Computed values

| compound | symmetry | case | functional | remark | result |
|---|---|---|---|---|---|
| diamond-cubic Ge | Fd-3m | As on Ge's site, in the growth that favours it most | r2SCAN with HSE06 band edges | further charges may be stable | defect formation energy ΔHD,q (q = +1, EF = EV) 0.22 eV; defect formation energy ΔHD,q (q = 0, EF = EV) 0.98 eV; defect formation energy ΔHD,q (q = -1, EF = EV) 2.29 eV |
| Ba3P6O6N8 | P-3, No. 147 | native oxygen interstitial | r2SCAN with HSE06 band edges | - | ZPL energy for electron capture by the -1 charge state 4.23 eV; reorganization energy for electron capture by the q = -1 defect 1.17 eV; average phonon energy for electron capture in charge state -1 85 meV; lower limit of the Huang-Rhys parameter for electron capture at q = -1 13.7; classical barrier for nonradiative electron capture in the -1 charge state 2.00 eV; PL band maximum ħω_max for radiative capture of a CBM electron in charge state -1 3.06 eV |
| NaY(PO4)F | C2/m, No. 12 | hydrogen interstitial | r2SCAN with HSE06 band edges | - | transition level (+/-) above Ev 4.74 eV; transition level (+/-) below Ec 2.78 eV |
| V-W compound VW3 | Fm-3m, No. 225 | - | r²SCAN | - | ΔHf -0.09 eV atom⁻¹ |